According to DFT-PBEsol, Y2BiS2 [#139] has a softest optical mode frequency at q = 0 (negative if unstable) of 27.65 1/cm.
According to PBE0-1/3, Ag5Te2Cl [#12] has a calculated smallest valence-to-conduction band gap at the same k-point of 3.359 eV.
At the DFT (r2SCAN) level, MoW2Al6 [#21] (at 6 GPa) shows a lattice parameter along the a axis of 4.753 angstrom, a b of 8.283 angstrom, a c of 6.708 angstrom, a mass per unit volume of 7.867 g cm⁻³, a mean nearest-neighbour distance of 2.613 angstrom and a mean distance d_avg of the 10 nearest atoms from the Mo site of 2.694 angstrom.
According to r2SCAN+D3(BJ), Mo3WS8 [Imm2] (remark: doubtful) has a conduction-band effective mass of 0.63 m_0.
At the DFT-PBEsol level, Ac2HfN2O2 [#139] shows an average volume per atom of 16.2 A^3/atom.
At the MACE-MPA-0 (machine-learned potential) level, Mg4GaPb [Fd-3m] shows an isotropic aggregate VS of 2.118 km/s and a θD from elastic constants of 240.6 K.
At the DFT-PBEsol level, Cd4Pd6SnPb [#12] shows an average volume per atom of 17.2 A^3/atom.
According to BEEF-vdW, decane (C10H22) [#2] (at 0.5 GPa) (remark: doubtful) has a mh* (harmonic average over directions) of 1.664 m_0.
At the TASK level, Cs4Mg2Cd2Sb3P [Fmm2] (at 1.5 GPa) shows a conduction-band effective mass of 0.26 m_0.
According to DFT (r2SCAN), Ti2WCr2Mo [#12] has a formation energy per atom of 0.07 eV atom⁻¹.
At the optPBE-vdW level, Rh2MnSe6 [C2/m] shows a calculated E_gap of 0.00 eV.
According to hybrid DFT (HSE06), BaCa5O6 [#12] (+1.5% biaxial strain in the (001) plane) has a longest center-to-vertex distance in the Ca coordination polyhedron of 2.540 angstrom and an ε⊥ (normal to the (001) plane) of -0.868 %.
According to hybrid DFT (HSE06), CdHgSi2P4 [I-4] (remark: doubtful: it includes the strain energy of another functional's geometry) has a formation energy per atom of -0.20 eV atom⁻¹.
At the MACE-MPA-0 (machine-learned potential) level, VAl4 [#229] shows an average volume per atom of 19.8 A^3/atom.
According to hybrid DFT (HSE06), kesterite Cu2ZnSiS4 [I-4] has a bulk modulus B0 of 79 GPa.
According to DFT-PBEsol, RbAgSiBr6 [#149] (remark: without LO-TO splitting) has a highest optical phonon frequency at Γ of 334 1/cm.
At the BEEF-vdW level, zirconium pentatelluride (ZrTe5) [#63] shows a formation energy per atom of -0.48 eV atom⁻¹.
According to DFT-PBEsol, zinc metasilicate (ZnSiO3) [#161] has a bulk modulus B0 of 249 GPa. Experiment gives ZnSiO3 (ilmenite) a bulk modulus of 216 GPa (K' assumed 4, static compression XRD).
According to DFT (r2SCAN), lithium aluminum disulfide (LiAlS2) [#122] has a calculated E_gap of 4.02 eV.
According to hybrid DFT (HSE06), gamma-dinickel orthosilicate (at 20 GPa) has a conduction-band effective mass of 1.26 m_0.
At the PET-OMat-S (machine-learned potential) level, CoZrNi2Si4 [#25] (remark: doubtful: it relaxed to a cell whose proportions differ from the given one's by over 8%) shows a softest optical mode frequency at q = 0 (negative if unstable) of 101.1 1/cm.
At the rVV10 level, C12H10Cl2HgN2O4 [#2] (remark: doubtful) shows a mh* (harmonic average over directions) of 2.322 m_0.
At the DFT-PBEsol level, CsRbMg2SbP [P-3m1] shows a bulk modulus B0 of 24 GPa.
At the DFT-PBEsol level, MnIr8 [#139] shows a softest optical mode frequency at q = 0 (negative if unstable) of 111.1 1/cm.